First-principles data

formula; system; theory; remark; formation energy per atom [eV per atom]; expt.
t-ZrO2; -; PBE; -; -3.4; ZrO2 (monoclinic, P21/c): formation enthalpy -1080 kJ/mol (298 K)
SnHfS2Se2; sheet; LDA; doubtful: it includes the strain energy of another functional's geometry; -0.8; -